DFT results

Compound  Space group  Case  Theory  Result
barium copper sulfide (BaCu2S2)  I4/mmm  element: Cu  r2SCAN, harmonic  r2SCAN-calculated lowest optical vibrational frequency at Γ (minus sign for imaginary modes) 73 cm-1; r2SCAN wavenumber of the highest optical mode at Γ excluding the non-analytical term 296 cm-1; lowest cell-doubling phonon frequency (r2SCAN, negative if imaginary) 50 cm-1; largest imaginary phonon frequency (r2SCAN, given as negative, 0 if none) 0 cm-1; upper limit of the r2SCAN phonon spectrum 296 cm-1; centre of gravity of the r²SCAN vibrational density of states 142 cm-1
lithium iridium hydride (LiIrH8)  I-4  -  r2SCAN+D4, harmonic  r2SCAN-calculated lowest optical vibrational frequency at Γ (minus sign for imaginary modes) 131 cm-1; r2SCAN wavenumber of the highest optical mode at Γ excluding the non-analytical term 2260 cm-1; lowest cell-doubling phonon frequency (r2SCAN, negative if imaginary) 29 cm-1; largest imaginary phonon frequency (r2SCAN, given as negative, 0 if none) 0 cm-1; upper limit of the r2SCAN phonon spectrum 2262 cm-1; centre of gravity of the r²SCAN vibrational density of states 944 cm-1
MgSi(OH)6  R3  -  r2SCAN+D3, harmonic  r2SCAN-calculated lowest optical vibrational frequency at Γ (minus sign for imaginary modes) 120 cm-1; r2SCAN wavenumber of the highest optical mode at Γ excluding the non-analytical term 3611 cm-1; lowest cell-doubling phonon frequency (r2SCAN, negative if imaginary) 87 cm-1; largest imaginary phonon frequency (r2SCAN, given as negative, 0 if none) 0 cm-1; upper limit of the r2SCAN phonon spectrum 3630 cm-1; centre of gravity of the r²SCAN vibrational density of states 1007 cm-1
rubidium scandium fluoride (RbScF4)  Cmc2_1  -  r2SCAN+rVV10, harmonic  r2SCAN-calculated lowest optical vibrational frequency at Γ (minus sign for imaginary modes) 43 cm-1; r2SCAN wavenumber of the highest optical mode at Γ excluding the non-analytical term 589 cm-1; lowest cell-doubling phonon frequency (r2SCAN, negative if imaginary) 28 cm-1; largest imaginary phonon frequency (r2SCAN, given as negative, 0 if none) 0 cm-1; upper limit of the r2SCAN phonon spectrum 619 cm-1; centre of gravity of the r²SCAN vibrational density of states 241 cm-1
lithium yttrium scandium oxide (Li2YScO4)  P2/c  -  r2SCAN, harmonic  r2SCAN-calculated lowest optical vibrational frequency at Γ (minus sign for imaginary modes) 66 cm-1; r2SCAN wavenumber of the highest optical mode at Γ excluding the non-analytical term 675 cm-1; lowest cell-doubling phonon frequency (r2SCAN, negative if imaginary) -12 cm-1; upper limit of the r2SCAN phonon spectrum 739 cm-1
K2NbHO3  I4mm  -  r2SCAN, harmonic  r2SCAN-calculated lowest optical vibrational frequency at Γ (minus sign for imaginary modes) -86 cm-1; r2SCAN wavenumber of the highest optical mode at Γ excluding the non-analytical term 1062 cm-1; lowest cell-doubling phonon frequency (r2SCAN, negative if imaginary) -83 cm-1; largest imaginary phonon frequency (r2SCAN, given as negative, 0 if none) -86 cm-1; upper limit of the r2SCAN phonon spectrum 1148 cm-1
PbGeF8  C2/m  -  r2SCAN+rVV10, harmonic  r2SCAN-calculated lowest optical vibrational frequency at Γ (minus sign for imaginary modes) 68 cm-1; r2SCAN wavenumber of the highest optical mode at Γ excluding the non-analytical term 749 cm-1; lowest cell-doubling phonon frequency (r2SCAN, negative if imaginary) 29 cm-1; largest imaginary phonon frequency (r2SCAN, given as negative, 0 if none) 0 cm-1; upper limit of the r2SCAN phonon spectrum 773 cm-1; centre of gravity of the r²SCAN vibrational density of states 298 cm-1
cesium lanthanum neptunium oxide (Cs2LaNpO6)  Fm-3m  -  r2SCAN, harmonic  r2SCAN-calculated lowest optical vibrational frequency at Γ (minus sign for imaginary modes) 90 cm-1; r2SCAN wavenumber of the highest optical mode at Γ excluding the non-analytical term 732 cm-1; lowest cell-doubling phonon frequency (r2SCAN, negative if imaginary) 68 cm-1; largest imaginary phonon frequency (r2SCAN, given as negative, 0 if none) 0 cm-1; upper limit of the r2SCAN phonon spectrum 732 cm-1; centre of gravity of the r²SCAN vibrational density of states 238 cm-1
BiCdWO4(AsO4)  I-4  -  r2SCAN, harmonic  r2SCAN-calculated lowest optical vibrational frequency at Γ (minus sign for imaginary modes) 63 cm-1; r2SCAN wavenumber of the highest optical mode at Γ excluding the non-analytical term 902 cm-1; lowest cell-doubling phonon frequency (r2SCAN, negative if imaginary) -59 cm-1; largest imaginary phonon frequency (r2SCAN, given as negative, 0 if none) -59 cm-1; upper limit of the r2SCAN phonon spectrum 903 cm-1